Simulation summary

## a-HfO2 slab with 6.7 surface OH per nm², reaction O-H* + ZnEt2 → O-ZnEt* + C2H6 (ZnEt2 = diethylzinc) at a full inhibitor layer of (dimethylamino)trimethylsilane (bound by SiMe3(NMe2) + H* → SiC3H9* + C2H7N; 2.5 per nm²), less one molecule per cell,, lateral cell area 1.19 nm², under 10 Pa of gas
transition-state theory on ωB97M-V//r2SCAN+rVV10 results
remark: not checked against measurements; one patch of a glass that a learned potential made; with estimated vibrations
log10 of the site-normalized net reaction rate in s⁻¹ at 150 °C, with competing channels neglected: 4.4
log10 of the site-normalized net reaction rate in s⁻¹ at 250 °C, with competing channels neglected: 4.2
log10 of the site-normalized net reaction rate in s⁻¹ at 350 °C, with competing channels neglected: 3.8